1. TiSn<sub>7</sub>O<sub>16</sub> [Immm], interstitial Ti: HSE (remark: further charges may be stable) (4+/3+) defect level above the top of the valence band 1.90 eV, (4+/3+) defect level below the bottom of the conduction band 1.49 eV, (3+/2+) defect level above the top of the valence band 2.85 eV, (3+/2+) defect level below the bottom of the conduction band 0.54 eV, (2+/1+) defect level above the top of the valence band 3.33 eV, (2+/1+) defect level below the bottom of the conduction band 0.06 eV
2. TeSe<sub>2</sub> [R-3m], missing Se atom: r2SCAN+rVV10 with HSE06 band edges (remark: further charges may be stable) (2+/0) defect level above the top of the valence band 0.31 eV, (2+/0) defect level below the bottom of the conduction band 0.10 eV
3. InAlAs<sub>2</sub> [R3m], Mg incorporated on the Al sublattice: HSE acceptor ionization energy (0/1-) 0.04 eV, (0/1-) defect level below the bottom of the conduction band 1.34 eV
4. thulium oxide iodide [P4/nmm], interstitial Tm: HSE (remark: 4f levels left out) (3+/2+) defect level above the top of the valence band 1.60 eV, (3+/2+) defect level below the bottom of the conduction band 2.68 eV, (2+/1+) defect level above the top of the valence band 2.97 eV, (2+/1+) defect level below the bottom of the conduction band 1.31 eV, (1+/0) defect level above the top of the valence band 3.39 eV, donor ionization energy (1+/0) 0.88 eV